## Sn7Ge3Si4 [P1], neutral Ge vacancy (site 1 of 3), 42-atom cell
AM05 results
remark: doubtful: a label or description may not fit the structure that was computed
density of states within about 0.4 eV of the Fermi energy: 0.232 states/eV per atom

## zirconium ruthenium silicide (Zr6RuSi2) [P-62m]
DFT-LDA results
density of states within about 0.4 eV of the Fermi energy: 0.949 states/eV per atom

## scandium platinum germanide (Sc4Pt3Ge) [Pmm2]
DFT-LDA results
density of states within about 0.4 eV of the Fermi energy: 0.696 states/eV per atom

## La3YZn3Ga [R3m]
DFT-LDA results
density of states within about 0.4 eV of the Fermi energy: 0.903 states/eV per atom

## Zr5NiSb3 [P63/mcm], Zn substituting for Ni, 1 in 4
DFT (PBEsol) results
density of states within about 0.4 eV of the Fermi energy: 0.623 states/eV per atom

## Ti3Cu3O [Fd-3m], S substituting for O, 1 in 4
DFT (PBEsol) results
remark: doubtful: the average over energy may be far from the value at the Fermi level itself, and can even change the other way
density of states within about 0.4 eV of the Fermi energy: 0.895 states/eV per atom

## titanium germanide (Ti5Ge3) [Fmmm], neutral Ge on the Ti site (14-fold site), 32 atoms per supercell
DFT (PBEsol) results
density of states within about 0.4 eV of the Fermi energy: 0.917 states/eV per atom

## intermetallic HfPdCu [P4/mmm]
optPBE-vdW results
density of states within about 0.4 eV of the Fermi energy: 0.471 states/eV per atom

## intermetallic ZnSn2 [Fm-3m], Hg-on-Zn substitution, 1/8 substitution
DFT (PBEsol) results
remark: doubtful
density of states within about 0.4 eV of the Fermi energy: 0.343 states/eV per atom

## MAX-phase Ti2GaN, Au-on-Ga substitution, 1/8 substitution
hybrid DFT (HSE06) results
density of states within about 0.4 eV of the Fermi energy: 0.318 states/eV per atom

## intermetallic Ba6Pt2PdAu [R3], Ni-on-Pt substitution (site 1 of 2), 1/6 substitution
DFT (PBEsol) results
density of states within about 0.4 eV of the Fermi energy: 0.602 states/eV per atom

## Y5PdAl4 [P4/mmm], neutral Y-on-Al antisite (8-fold site), 40-atom cell
hybrid DFT (HSE06) results
density of states within about 0.4 eV of the Fermi energy: 0.494 states/eV per atom